Task: estimate the DFT-HSE06 result for Si on S's site in zinc-blende CdS (space group F-43m).
Answer: shortest Si–Cd bond length, q = -1 2.47 Å and magnitude of the Si displacement from its lattice site for defect charge -1 0.09 Å